{"compound": "Li2CuP", "space_group": "P63/mmc", "method": "hybrid DFT (HSE06)", "density [g/cm³]": 3.32, "energy above competing phases [meV/atom]": -68}
{"compound": "Al13TiO7N9", "space_group": "Pm", "method": "DFT (r2SCAN)", "density [g/cm³]": 3.41, "energy above competing phases [meV/atom]": 91, "cohesive energy [eV/atom]": 6.01}
{"compound": "Ti2Pt2AlSb", "space_group": "P-4m2", "method": "DFT (r2SCAN)", "density [g/cm³]": 9.35, "energy above competing phases [meV/atom]": 20, "cohesive energy [eV/atom]": 5.45}
{"compound": "V9N4", "space_group": "R-3m", "method": "DFT (r2SCAN)", "density [g/cm³]": 6.17, "energy above competing phases [meV/atom]": 19, "cohesive energy [eV/atom]": 5.70, "states at Fermi level [per eV per atom]": 0.60}
{"compound": "Ba6Cd2As2S5", "space_group": "R-3m", "method": "DFT (r2SCAN)", "density [g/cm³]": 4.80, "energy above competing phases [meV/atom]": 1, "cohesive energy [eV/atom]": 4.21}
{"compound": "WSi2", "space_group": "C2/c", "method": "DFT (r2SCAN)", "density [g/cm³]": 9.92, "cohesive energy [eV/atom]": 6.03, "states at Fermi level [per eV per atom]": 0.054, "experiment": "WSi2 (tetragonal MoSi2 type, I4/mmm): density = 9.88 g/cm³"}
{"compound": "In2Ti4N5", "space_group": "R-3m", "method": "DFT (r2SCAN)", "density [g/cm³]": 6.05, "energy above competing phases [meV/atom]": 52, "cohesive energy [eV/atom]": 5.71, "states at Fermi level [per eV per atom]": 0.27}
{"compound": "Cu2Au3Al12Si", "space_group": "C2/m", "method": "DFT (r2SCAN)", "density [g/cm³]": 5.73, "energy above competing phases [meV/atom]": 16, "cohesive energy [eV/atom]": 3.95, "states at Fermi level [per eV per atom]": 0.22}